HSE06 run on Na2Ge2O5 (space group Ima2) finished: theoretical least direct gap = 2.16 eV, theoretical band gap with spin-orbit coupling = 2.16 eV